Calculated properties

compound  symmetry  case  method  remark  energy of substitution [eV]
Ba2SrS3  P-3m1  La substituting for Ba, 1 in 18  r2SCAN+D3(BJ)-ATM+SOC  doubtful: it includes the strain energy of another functional's geometry  0.2